With r2SCAN+SOC, we obtain for CuIn (space group I4/m) an average DOS within approximately ±0.2 eV of the Fermi level of 0.334 states/eV per atom.
Calculations on a (001) slab of rock-salt gallium phosphide (5.1 Å slab) with PBEsol+D3(BJ) yield an average DOS within approximately ±0.2 eV of the Fermi level of 0.624 states/eV per atom.